compound	space group	method	remark	result
Sc6Si2SeS3	C2/m	r2SCAN	-	shortest Sc–Si distance 2.61 Å; shortest Sc–S distance 2.62 Å; shortest Sc–Se distance 2.74 Å
NiCuSr2N2	Pmmm, No. 47	r2SCAN	-	formation enthalpy -0.58 eV atom⁻¹
CrZnF6	R-3, No. 148	r2SCAN+U	-	electron effective mass mn* (density of states) 8.0 m0; effective conduction band density of states (300 K) 5.7e+20 cm^-3; energy offset of the next same-spin conduction band 2.65 eV; absolute energy difference between the majority- and minority-spin conduction band edges 1.57 eV; effective mass (holes) 7.8 m0; hole DOS mass mdh 11 m0
NiLiGeO4	Imma, No. 74	r2SCAN+U	-	mh* along c 1.3 m0; effective hole mass parallel to b 2.9 m0; mh* (∥ a) 3.1 m0
Ga2MgTe4	I422, No. 97	r2SCAN+rVV10 shifted to the HSE06 gap	-	RI at 589 nm (polarization ⊥ c) 3.84; RI at 589 nm (along c) 5.10
MgTi5Zn6	Immm	r2SCAN	metallic, and in good metals electrons carry most of the heat	B/G 1.86; longitudinal wave velocity 5.53 km/s; transverse elastic wave velocity vt 3.10 km/s; mean sound velocity vm 3.45 km/s; Debye temperature 411 K; κ_min 1.0 W m-1 K-1
SmAuAs2	Pnma	r2SCAN	-	CIELAB lightness 77; CIELAB red-green coordinate a* -2; b* (CIELAB color) 1; chroma in the CIE L*a*b* colour space 2
K2Hg(SO4)2	R-3m	r2SCAN shifted to the HSE06 gap	-	long-wavelength refractive index 1.72; high-frequency dielectric constant 2.95; RI at 589 nm 1.74; long-wavelength Δn 0.003; double refraction for 589 nm light 0.000; Abbe number (νd) 39
Al5Cu7Hf	Imm2, No. 44	r2SCAN	-	ħω_p 4.75 eV; rms electron group velocity at EF 6.60 ×10⁵ m/s; resistivity–mean free path product (ρλ) 15.1 ×10⁻¹⁶ Ω m²; ωp,min 4.14 eV; largest principal plasma frequency 5.62 eV; best-axis ρλ 11.1 ×10⁻¹⁶ Ω m²
AcCeTl2S4	P2/m, No. 10	r2SCAN+rVV10	-	number of 6d electrons per actinium atom in filled states 1.8; number of 5f electrons per actinium atom in filled states 0.4; Ac 5f-band center vs. VBM (occupied states) -3.01 eV; number of 3p electrons per sulfur atom in filled states 4.6; S 3p-band center vs. VBM (occupied states) -2.99 eV
C32H30Mn2N2O10	P-1, No. 2	r2SCAN+rVV10	-	convex hull distance ΔE_hull 156 meV atom⁻¹; cohesive energy of the solid 5.12 eV atom⁻¹; ρ 1.67 g/cm^3
CoFeTi4	P4/mmm, No. 123	r2SCAN	-	ε2 at 0.5 eV excluding the intraband (Drude) term 57; ε2 at 0.75 eV excluding the intraband (Drude) term 33; ε2 at 1 eV excluding the intraband (Drude) term 26; ε2 at 1.25 eV excluding the intraband (Drude) term 26; ε2 at 1.5 eV excluding the intraband (Drude) term 30; ε2 at 2 eV excluding the intraband (Drude) term 26